Co3Pd4Ni3 [Cm] was studied in r2SCAN meta-GGA, where its density of states within about 0.2 eV of the Fermi level equals 1.012 states/eV per atom, its spin polarisation near the Fermi level equals -73.00 % and its largest spin moment on one atom equals 2.174 μB. alpha-Ga2O3 was studied in PBEsol+D3 (remark: doubtful: it includes the strain energy of another functional's geometry), where its energy relative to the C2/m structure equals -52.41 meV/atom. Within DFT (PBEsol), ordered CoNiGe0.5Si1.5 [Pm, #6] (+0.8% equibiaxial strain in (001)) is found to have a density of states within about 0.2 eV of the Fermi level of 0.383 states/eV per atom. Within PET-OMat-S (machine-learned potential), VB2 [P6/mmm] (on the lattice of TaB2) is found to have a shear modulus (Hill average) of 137.6 GPa, a Young's modulus (Hill average) of 304.3 GPa, an elastic constant C11 of 427.3 GPa, an elastic constant C12 of 35.63 GPa, an elastic constant C13 of 28.47 GPa and an elastic constant C33 of 195.0 GPa. In the lab, unstrained VB2 (P6/mmm) shows a Young's modulus of 510 GPa. A sheet of TiSnS4 (+1% biaxial strain in its plane) was studied in DFT (PBE), where its mean distance to the nearest neighbour equals 2.492 Å, its height between the outermost atoms equals 2.874 Å, its shortest distance from Sn to its first shell of neighbours equals 2.558 Å and its longest distance from Sn to its first shell of neighbours equals 2.637 Å. Within DFT (PBEsol), RbMg2AsSe [I-4m2, #119] is found to have a lowest optical phonon at the zone centre (negative if imaginary) of 31.71 cm⁻¹. Within DFT (PBEsol), MnFePd3Ni3 [Pmm2, #25] is found to have an energy of formation of -0.07 eV per atom. HfTaN2 [C2/m, #12] was studied in DFT (PBEsol), where its mean distance from the Ta site to its 6 nearest neighbours equals 2.237 Å.